At the B2GP-PLYP-D3(BJ)//ωB97X-D3(BJ) level, gaseous SnHMe2 (name: hydridodimethyltin) (remark: not checked against measurements) shows an IE_v of 7.49 eV, an adiabatic IP of 6.64 eV, a vertical electron affinity (VEA) of 0.94 eV, an EA_ad of 1.59 eV and a negative-ion vertical detachment energy of 2.01 eV. According to PBE0-D3(BJ)//ωB97X-D3(BJ), gaseous CF3SF5 (name: trifluoromethylsulfur pentafluoride) has an IE_v of 13.51 eV. According to r²SCAN-D4//ωB97X-D3(BJ), gaseous BMeI (name: iodo(methyl)boron) (remark: not checked against measurements) has an IE_v of 7.78 eV, a vertical electron affinity (VEA) of 0.35 eV, an EA_ad of 0.77 eV and a negative-ion vertical detachment energy of 1.51 eV. At the B2GP-PLYP-D3(BJ)//ωB97X-D3(BJ) level, gaseous GaOF (name: fluorooxogallium) (remark: not checked against measurements) shows an IE_v of 10.92 eV, an adiabatic IP of 10.69 eV, a vertical electron affinity (VEA) of 0.88 eV, an EA_ad of 1.61 eV and a negative-ion vertical detachment energy of 2.64 eV. According to CCSD(T)//ωB97X-D3(BJ), gaseous Si(nPr)F2 (name: difluoro(propyl)silicon) (remark: not checked against measurements) has an IE_v of 8.57 eV, an adiabatic IP of 7.17 eV, a vertical electron affinity (VEA) of 0.94 eV and a negative-ion vertical detachment energy of 2.27 eV. According to PBE0-D3(BJ)//ωB97X-D3(BJ), gaseous Sn(NEtMe)4 (name: tetrakis(ethylmethylamido)tin) (remark: not checked against measurements) has an IE_v of 6.98 eV, an adiabatic IP of 6.71 eV, an EA_ad of 0.39 eV and a negative-ion vertical detachment energy of 1.68 eV. According to B2GP-PLYP-D3(BJ)//ωB97X-D3(BJ), gaseous AlH2(PH3) (name: dihydrido(phosphine)aluminium) (remark: not checked against measurements) has an IE_v of 6.59 eV, an adiabatic IP of 5.81 eV, a vertical electron affinity (VEA) of 0.34 eV, an EA_ad of 0.69 eV and a negative-ion vertical detachment energy of 1.04 eV. According to ωB97M-V//ωB97X-D3(BJ), gaseous Rh(PF3)4 (name: tetrakis(trifluorophosphine)rhodium) (remark: not checked against measurements) has an IE_v of 8.13 eV, an adiabatic IP of 6.82 eV, a vertical electron affinity (VEA) of 2.81 eV, an EA_ad of 3.88 eV and a negative-ion vertical detachment energy of 4.84 eV.